Simulation summary

Crystal, Space group, System, Method, Result
face-centered cubic Ni(111) surface, -, 8.0 Å thick, r²SCAN, net spin moment 0.76 μB/atom
Si4GeC3, P-43m, "V_C^{0}, 32-atom supercell", r²SCAN, "near-Fermi-level density of states (DOS, window half-width ≈ 0.4 eV) 0.028 states/eV per atom"